Calculated properties

the aqueous cleavage of the Si-Ge bond of Si(GeH3)(OH)F-GeH3 (a cluster model of SiGe) by HF2⁻, 3 further explicit waters, etchant at 1 mol/L, associative path / ωB97M-V/SMD//B3LYP-D4 (remark: this method missed its lab check; the vibrations don't confirm a saddle) / electronic energy of the second transition state relative to the separated reactants (Si-Ge breaks): -24.7 kJ/mol
clean Cu2O(111), Cl atom (in Cl4Si2; bonded to Si, and to Cu of the surface) of reacted Si2Cl6 (split into Cl4Si2 (on Cu and O) and 2 × Cl (on Cu)), adsorbate coverage of 0.81 per nm² / HSE06 ΔSCF on r2SCAN+rVV10 geometries (remark: not checked against measurements; another termination may be more stable; the surface is metastable, as it has a lower form; other products may be lower) / core-level Cl 2p3/2 binding-energy shift (relative to Cl bonded to Si in gaseous Si2Cl6): -1.38 eV